{"compound": "BaSr2Fe2SnO9", "space_group": "P-3m1", "method": "DFT (r2SCAN)", "formation energy from the elements [eV/atom]": -2.29}
{"compound": "RhInBi", "space_group": "F-43m", "method": "r²SCAN+SOC", "formation energy from the elements [eV/atom]": -0.23}
{"compound": "InAl2Sb3", "space_group": "Cc", "method": "r²SCAN+D3(BJ)", "formation energy from the elements [eV/atom]": -0.22}
{"compound": "Cd4ZnHgS4Se2", "space_group": "Cm", "method": "MACE-MPA-0 (machine-learned potential)", "formation energy from the elements [eV/atom]": -0.58}
{"compound": "TaNbMoP3", "space_group": "Cm", "method": "PET-OMat-S (machine-learned potential)", "formation energy from the elements [eV/atom]": -0.84}
{"compound": "SnC6Si", "space_group": "I-4", "method": "vdW-DF3-opt1", "remark": "doubtful: it includes the strain energy of another functional's geometry", "formation energy from the elements [eV/atom]": 0.72}
{"compound": "Eu2Ca4Sn5Pb3", "space_group": "C2", "method": "MACE-MPA-0 (machine-learned potential)", "formation energy from the elements [eV/atom]": -0.49}
{"compound": "InGa5Te3Se3", "space_group": "Cm", "system": "atomically thin sheet, 1 layer", "method": "MS-PBEl", "remark": "doubtful: it includes the strain energy of another functional's geometry", "formation energy from the elements [eV/atom]": -0.44}
{"compound": "AgIn4", "space_group": "I4/mmm", "method": "DFT (r2SCAN)", "formation energy from the elements [eV/atom]": 0.01}
{"compound": "Ti3Se", "space_group": "Pm-3n", "method": "RPA@r²SCAN", "formation energy from the elements [eV/atom]": -0.36}
{"compound": "Ir4Co8NiPt", "space_group": "C2", "method": "vdW-DF2", "remark": "doubtful: it includes the strain energy of another functional's geometry", "formation energy from the elements [eV/atom]": 0.06}
{"compound": "Ag3CuIn3", "space_group": "P6_3/mmc", "method": "optPBE-vdW", "remark": "doubtful: it includes the strain energy of another functional's geometry", "formation energy from the elements [eV/atom]": 0.05}
{"compound": "Mg2IrAl3", "space_group": "P6_3/mmc", "method": "DFT-PBEsol", "formation energy from the elements [eV/atom]": -0.42}
{"compound": "TaV2N3", "space_group": "R32", "method": "LAK", "formation energy from the elements [eV/atom]": -1.25}
{"compound": "AlGaSn2Te2", "space_group": "P2/m", "method": "rVV10", "formation energy from the elements [eV/atom]": -0.18}
{"compound": "TaZn3", "space_group": "P6_3/mmc", "method": "SevenNet-l3i5 (machine-learned potential)", "formation energy from the elements [eV/atom]": -0.01}